{"compound": "Pd2AsSe", "space_group": "P2_1/c, monoclinic", "method": "r2SCAN meta-GGA", "heat of formation [eV atom⁻¹]": -0.34}
{"compound": "TaRb3Se3Te", "space_group": "Cmc2_1, orthorhombic", "method": "DFT (PBEsol)", "heat of formation [eV atom⁻¹]": -0.99}
{"compound": "Pt5Ge", "space_group": "C2/m, monoclinic", "method": "BEEF-vdW", "remark": "doubtful: it includes the strain energy of another functional's geometry", "heat of formation [eV atom⁻¹]": -0.17}
{"compound": "IrCs3F6", "space_group": "C2/m, monoclinic", "method": "DFT (PBEsol)", "heat of formation [eV atom⁻¹]": -2.26}